DFT results

1. gas-phase dissociative electron attachment e⁻ + Zn(OEt)2 → Zn(OEt)⁻ + OEt: r²SCAN-D4//ωB97X-D3(BJ) (remark: not checked against measurements; a structure keeps a stray imaginary mode) thermochemical threshold at 0 K 1.74 eV
2. the gas-phase dissociative ionization e⁻ + WOF → WO⁺ + F + 2 e⁻: ωB97M-V//ωB97X-D3(BJ) (remark: not checked against measurements) thermochemical threshold at 0 K 13.84 eV
3. gas-phase dissociative electron attachment e⁻ + GaH2(OEt) → GaH2 + OEt⁻: r²SCAN-D4//ωB97X-D3(BJ) (remark: not checked against measurements) thermochemical threshold at 0 K 2.28 eV
4. gas-phase dissociative electron attachment e⁻ + HfI(NMe2)3 → HfI(NMe2)2 + NMe2⁻: r²SCAN-D4//ωB97X-D3(BJ) (remark: not checked against measurements) thermochemical threshold at 0 K 3.63 eV
5. the gas-phase dissociative ionization e⁻ + ReO(OMe) → Re(OMe) + O⁺ + 2 e⁻: PBE0-D3(BJ)//ωB97X-D3(BJ) (remark: not checked against measurements) thermochemical threshold at 0 K 20.83 eV
6. production of OH⁻ plus SnCl₃ by dissociative attachment of a free electron to vapor-phase SnCl₃(OH): ωB97M-V//ωB97X-D3(BJ) (remark: not checked against measurements) thermochemical threshold at 0 K 1.89 eV
7. gas-phase dissociative electron attachment e⁻ + BEtCl2 → BCl2 + C2H5⁻: r²SCAN-D4//ωB97X-D3(BJ) (remark: not checked against measurements) thermochemical threshold at 0 K 4.44 eV
8. gas-phase dissociative ionization e⁻ + 4-MeC6H4NH2 → C7H8N⁺ (SMILES Cc1ccc([NH])cc1) + H + 2 e⁻, parent molecule: 4-methylaniline: ωB97M-V//ωB97X-D3(BJ) thermochemical threshold at 0 K 11.38 eV
9. production of SiH₃O⁻ plus SiH₂ by dissociative attachment of a free electron to vapor-phase SiH₂(OSiH₃): PBE0-D3(BJ)//ωB97X-D3(BJ) (remark: not checked against measurements) thermochemical threshold at 0 K 1.45 eV
10. gas-phase dissociative ionization e⁻ + TiEtCl2 → TiCl2 + C2H5⁺ + 2 e⁻: r²SCAN-D4//ωB97X-D3(BJ) (remark: not checked against measurements) thermochemical threshold at 0 K 10.67 eV
11. gas-phase electron-impact dissociative ionization e + Cr(CO)₆ → Cr(CO)₅⁺ + CO + 2e: PBE0-D3(BJ)//ωB97X-D3(BJ) (remark: the double hybrid and the other functionals disagree; a ground state's spin is unsure) thermochemical threshold at 0 K 9.85 eV
12. Br-loss channel forming RuOBr⁻ in DEA to gaseous RuOBr₂: PBE0-D3(BJ)//ωB97X-D3(BJ) (remark: not checked against measurements; a ground state's spin is unsure) thermochemical threshold at 0 K 0.47 eV
13. the gas-phase ion-pair formation e⁻ + GeCp(OH) → GeCp⁺ + OH⁻ + e⁻: PBE0-D3(BJ)//ωB97X-D3(BJ) (remark: not checked against measurements) thermochemical threshold at 0 K 7.68 eV
14. gas-phase ion-pair formation e⁻ + InMe(OtBu) → In(OtBu)⁺ + CH3⁻ + e⁻: PBE0-D3(BJ)//ωB97X-D3(BJ) (remark: not checked against measurements) thermochemical threshold at 0 K 8.77 eV
15. gas-phase dissociative electron attachment e⁻ + Ge(O)Me → GeMe⁻ + O: CCSD(T)//ωB97X-D3(BJ) (remark: not checked against measurements) thermochemical threshold at 0 K 3.86 eV
16. Cl-loss channel forming SiFClBr⁻ in DEA to gaseous SiFCl₂Br: r²SCAN-D4//ωB97X-D3(BJ) (remark: not checked against measurements) thermochemical threshold at 0 K 1.95 eV
17. gas-phase dissociative electron attachment e⁻ + i-C3F7 → CF3CF + CF3⁻, parent molecule: heptafluoroisopropyl radical: PBE0-D3(BJ)//ωB97X-D3(BJ) (remark: not checked against measurements) thermochemical threshold at 0 K 2.40 eV
18. gas-phase dissociative ionization e⁻ + ZnCl(OiPr) → ZnCl⁺ + OiPr + 2 e⁻: CCSD(T)//ωB97X-D3(BJ) (remark: not checked against measurements) thermochemical threshold at 0 K 12.74 eV
19. gas-phase dissociative ionization e⁻ + AlMeCl2 → AlCl2⁺ + CH3 + 2 e⁻: CCSD(T)//ωB97X-D3(BJ) (remark: not checked against measurements) thermochemical threshold at 0 K 11.40 eV
20. Br-atom loss on electron ionization of gaseous SF₂Br (products: SF₂⁺ + Br + 2 e⁻): B2GP-PLYP-D3(BJ)//ωB97X-D3(BJ) (remark: not checked against measurements) thermochemical threshold at 0 K 10.47 eV
21. gas-phase dissociative ionization e⁻ + AlMe(SMe) → Al(SMe) + CH3⁺ + 2 e⁻: B2GP-PLYP-D3(BJ)//ωB97X-D3(BJ) (remark: not checked against measurements) thermochemical threshold at 0 K 11.48 eV
22. gas-phase dissociative electron attachment e⁻ + Ag(MeCp) → Ag⁻ + MeCp: B2GP-PLYP-D3(BJ)//ωB97X-D3(BJ) (remark: not checked against measurements) thermochemical threshold at 0 K 0.38 eV
23. gas-phase dissociative electron attachment e⁻ + SnH2(vinyl) → SnH(vinyl)⁻ + H: r²SCAN-D4//ωB97X-D3(BJ) (remark: not checked against measurements) thermochemical threshold at 0 K 0.77 eV
24. gas-phase dissociative electron attachment e⁻ + Si(NMe2)(OMe)3 → Si(NMe2)(OMe)2⁻ + OCH3: ωB97M-V//ωB97X-D3(BJ) (remark: not checked against measurements) thermochemical threshold at 0 K 3.90 eV